1. Hg4SeSTe2 in C2: hybrid DFT (HSE06) (remark: doubtful: it includes the strain energy of another functional's geometry) mixing energy relative to Hg2SeTe and Hg2STe in the I-42d structure 0.434 meV/atom